Simulation summary

a ferroelectric Pca2_1 HfO2(111) film sandwiched between Co(0001) electrodes under short-circuit conditions (hcp cobalt constrained to the film's in-plane cell, film 6 cationic layers thick, one domain, sharp interfaces, polarization defined against the cubic fluorite parent) was studied in r2SCAN+rVV10 (remark: not checked against measurements), where its lower principal value of the electrode's lattice-mismatch strain when fitted to the film (positive if stretched) equals -4.0 % and its major principal strain imposed on the electrode to fit the film (positive in tension) equals -1.4 %.
Within r2SCAN+rVV10, a wurtzite-phase Al0.67Sc0.33N(0001) layer between two palladium (001) contacts held at the same potential (monodomain ferroelectric 8 cation layers thick, fcc Pd strained to be commensurate with it, less abundant cation ordered into zigzag chains, sharp interfaces) (remark: not checked against measurements) is found to have a lower principal value of the electrode's lattice-mismatch strain when fitted to the film (positive if stretched) of 2.2 % and a major principal strain imposed on the electrode to fit the film (positive in tension) of 6.7 %.
Within r2SCAN+rVV10, a shorted thin-film capacitor of wurtzite-structured Ga0.67Sc0.33N(0001) with N-terminated ZrN(111) as top and bottom electrodes (8 cation layers thick, ordered alloy with minority cations in zigzag chains, rock-salt ZrN strained to match the film, abrupt interfaces, single domain) (remark: not checked against measurements) is found to have a lower principal value of the electrode's lattice-mismatch strain when fitted to the film (positive if stretched) of 2.1 % and a major principal strain imposed on the electrode to fit the film (positive in tension) of 2.1 %.
Within r2SCAN+rVV10, a wurtzite-phase Al0.67Sc0.33N(0001) layer between two niobium (111) contacts held at the same potential (bcc niobium constrained to the film's in-plane cell, ordered alloy 8 cationic layers thick with minority cations along zigzag chains, one domain, sharp interfaces) (remark: not checked against measurements) is found to have a lower principal value of the electrode's lattice-mismatch strain when fitted to the film (positive if stretched) of 4.7 % and a major principal strain imposed on the electrode to fit the film (positive in tension) of 5.3 %.
Within r2SCAN+rVV10, a polar orthorhombic Hf0.5Zr0.5O2(001) thin film (space group Pca2_1) with nickel (001) top and bottom electrodes shorted together (film thickness 4 cation planes, chemically ordered alloy, face-centered cubic nickel strained in-plane to match the film, atomically sharp interfaces, single-domain state, P measured from cubic fluorite) (remark: not checked against measurements) is found to have a lower principal value of the electrode's lattice-mismatch strain when fitted to the film (positive if stretched) of -3.2 % and a major principal strain imposed on the electrode to fit the film (positive in tension) of 0.8 %.